DFT results

compound & symmetry & system & method & remark & result \\
\hline
Ta2Nb2CN3 & Pmm2 & - & vdW-DF-cx & - & electronic density of states near the Fermi level (within about 0.2 eV) 0.414 states/eV per atom \\
ZrIrPdAl & F-43m & - & HSE03 & - & electronic density of states near the Fermi level (within about 0.2 eV) 0.455 states/eV per atom; ⟨v$_F$⟩ 5.632 10⁵ m/s \\
ordered ZrS$_{0.5}$Se$_{0.5}$Te & P3m1, no. 156 & +1.6% strain along [11-20], no Poisson relaxation & r2SCAN+D3(BJ) & - & electronic density of states near the Fermi level (within about 0.2 eV) 0.373 states/eV per atom; energy difference ΔE with respect to the unstrained lattice 2.115 meV per atom; tension-positive uniaxial stress 1.585 GPa \\
PtTe2 & P-3m1 & -0.5% uniaxial strain along [11-20] & DFT (PBEsol) & - & electronic density of states near the Fermi level (within about 0.2 eV) 0.419 states/eV per atom; ⟨v$_F$⟩ 5.802 10⁵ m/s; energy difference ΔE with respect to the unstrained lattice 0.263 meV per atom; tension-positive uniaxial stress -0.588 GPa \\
FeNi$_3$Al$_4$ & P4/mmm & under biaxial strain of +2.4% in the (100) plane, other dimensions fixed & SCAN+rVV10 & - & electronic density of states near the Fermi level (within about 0.2 eV) 0.572 states/eV per atom; energy difference ΔE with respect to the unstrained lattice 17.13 meV per atom; average in-plane normal stress (+ tensile, − compressive) 9.637 GPa \\
Ge$_6$SiC & P3m1 & (0001) biaxial strain, ε = -0.75% & HISS & - & electronic density of states near the Fermi level (within about 0.2 eV) 0.042 states/eV per atom; energy difference ΔE with respect to the unstrained lattice 1.511 meV per atom; average in-plane normal stress (+ tensile, − compressive) -1.709 GPa \\
TiAg$_2$Au & I4/mmm & - & r2SCAN meta-GGA & doubtful: it relaxed to a cell whose proportions differ from the given one's by over 8% & electronic density of states near the Fermi level (within about 0.2 eV) 0.709 states/eV per atom; ⟨v$_F$⟩ 3.469 10⁵ m/s; electron spin polarization in an energy window around E$_F$ 52.56 %; G$_H$ 37.05 GPa; VRH Young's modulus 100.3 GPa; c$_{11}$ 160.7 GPa \\
Cu$_2$Co$_2$PtNi & P4/mmm & (001) biaxial strain, ε = -0.5% & r2SCAN meta-GGA & - & electronic density of states near the Fermi level (within about 0.2 eV) 0.704 states/eV per atom; electron spin polarization in an energy window around E$_F$ -50.14 %; maximum site-projected spin moment 2.042 Bohr magnetons; energy difference ΔE with respect to the unstrained lattice 0.450 meV per atom; average in-plane normal stress (+ tensile, − compressive) -1.246 GPa \\
In$_3$B$_2$P$_4$Sb & R3m & - & DFT (PBEsol) & - & electronic density of states near the Fermi level (within about 0.2 eV) 0.296 states/eV per atom \\
Hf$_3$NbCN$_2$ & I4mm & - & r2SCAN+rVV10 & - & electronic density of states near the Fermi level (within about 0.2 eV) 0.360 states/eV per atom \\
Mn2CoSn & F-43m & +1% biaxial strain in the (111) plane & SCAN & - & electronic density of states near the Fermi level (within about 0.2 eV) 0.235 states/eV per atom; ⟨v$_F$⟩ 7.374 10⁵ m/s \\
Si$_2$GeSn & P3m1 & - & vdW-DF3-opt1 & - & electronic density of states near the Fermi level (within about 0.2 eV) 0.040 states/eV per atom \\
Nb2Se & P4/nmm & - & HSE06+D3(BJ) & - & electronic density of states near the Fermi level (within about 0.2 eV) 0.421 states/eV per atom \\
TiCoNiAl & F-43m & - & DFT (PBEsol) & - & electronic density of states near the Fermi level (within about 0.2 eV) 0.902 states/eV per atom; ⟨v$_F$⟩ 2.712 10⁵ m/s; electron spin polarization in an energy window around E$_F$ -1.81 %; G$_H$ 70.70 GPa; VRH Young's modulus 188.7 GPa; c$_{11}$ 236.5 GPa \\
V7Re & I4/mmm & - & DFT (PBEsol) & - & electronic density of states near the Fermi level (within about 0.2 eV) 1.350 states/eV per atom; G$_H$ 48.65 GPa; VRH Young's modulus 136.0 GPa; c$_{11}$ 283.3 GPa; c$_{12}$ 220.2 GPa; c$_{13}$ 163.8 GPa \\
LaNi$_2$Ga$_2$ & I4/mmm & - & r2SCAN meta-GGA & - & electronic density of states near the Fermi level (within about 0.2 eV) 0.859 states/eV per atom \\
Ti$_2$W & I4/mmm & (001) biaxial strain, ε = -3% & r2SCAN+SOC & - & electronic density of states near the Fermi level (within about 0.2 eV) 1.525 states/eV per atom; ⟨v$_F$⟩ 2.825 10⁵ m/s; energy difference ΔE with respect to the unstrained lattice 21.99 meV per atom; average in-plane normal stress (+ tensile, − compressive) -7.458 GPa \\
Ca2AuSi & Fm-3m & - & r2SCAN meta-GGA & - & electronic density of states near the Fermi level (within about 0.2 eV) 0.459 states/eV per atom; ⟨v$_F$⟩ 6.192 10⁵ m/s; ħω_p (directional average) 4.888 eV; (ρλ)_avg over directions 15.32 10⁻¹⁶ Ω m² \\
Hf2NbC3 & P-3m1 & +1.6% uniaxial strain along [0001], other dimensions held & r2SCAN+SOC & - & electronic density of states near the Fermi level (within about 0.2 eV) 0.251 states/eV per atom; energy difference ΔE with respect to the unstrained lattice 5.086 meV per atom; tension-positive uniaxial stress 8.262 GPa \\
MgHf2Pt2 & Immm & - & WC & - & electronic density of states near the Fermi level (within about 0.2 eV) 0.748 states/eV per atom \\
SrCuSi & P4/nmm & - & HSE06 hybrid DFT & - & electronic density of states near the Fermi level (within about 0.2 eV) 0.373 states/eV per atom \\
ZrCuGe & P6$_3$/mmc & - & DFT (PBEsol) & - & electronic density of states near the Fermi level (within about 0.2 eV) 0.385 states/eV per atom; G$_H$ 74.67 GPa; VRH Young's modulus 190.8 GPa; c$_{11}$ 279.4 GPa; c$_{12}$ 83.53 GPa; c$_{13}$ 117.5 GPa \\
B11 TiAg & P4/nmm & - & OFR2 & - & electronic density of states near the Fermi level (within about 0.2 eV) 0.421 states/eV per atom; ⟨v$_F$⟩ 4.326 10⁵ m/s \\
SnSbTe$_3$ & P2$_1$/m & - & SCAN & - & electronic density of states near the Fermi level (within about 0.2 eV) 0.475 states/eV per atom \\